HSE06 predicts that TiVCN in P4/nmm, no. 129 (remark: doubtful: it includes the strain energy of another functional's geometry) has an enthalpy of formation of -1.19 eV per atom.
r2SCAN predicts that SrRh2Sn2 in Fmmm has a length of lattice vector a of 6.276 Å, a lattice parameter b of 6.278 Å, a unit cell dimension c of 11.51 Å, a density of 7.771 g/cm3, a mean nearest-neighbour distance of 2.778 Å and an average bond length from Sr to its 16 closest atoms of 3.562 Å.
PET-OMAD-S (machine-learned potential) gives GaCsAsH in P3m1, no. 156 (remark: without LO-TO splitting) a highest Γ-point phonon frequency of 1603 cm⁻¹.
HSE06 gives Nb4N2PAs in P-6m2 an electronic density of states near the Fermi level (within about 0.2 eV) of 0.387 states/eV per atom.
LDA (VWN) gives Mn8N in Fm-3m a calculated VBM–CBM gap of 0.00 eV.
r2SCAN gives TiMo2 in Cmcm a density of 8.447 g/cm3, a mean nearest-neighbour distance of 2.708 Å, a length of lattice vector a of 4.400 Å, a lattice parameter b of 13.58 Å, a unit cell dimension c of 3.156 Å and a ⟨d⟩ from the Ti site to its 8 NNs of 2.761 Å.
PBEsol predicts that Zn₂Cd₂BeTe₅ in R3m, no. 160 has a me* of 0.09 mₑ.
PBEsol predicts that ordered Hg₀.₇₅Zn₀.₂₅Te in Pm, no. 6 (-3.6% strain applied along the [100] axis) (remark: without LO-TO splitting) has a highest Γ-point phonon frequency of 180 cm⁻¹.